With r2SCAN on HSE06 geometries, we obtain for Ag on Zn's site next to Li on Zn's site in wurtzite ZnO [P63mc] (charge -1, spin 1/2, about Cs symmetry, nucleus: Zn with 4 O at 1.92 to 1.98 Å, 3.21 Å from the atom with the most spin, mean of 2 alike) a ⁶⁷Zn electric quadrupole coupling e²qQ/h of -7.05 MHz and a net unpaired spin inside the atomic Voronoi polyhedron of 0.003 electrons.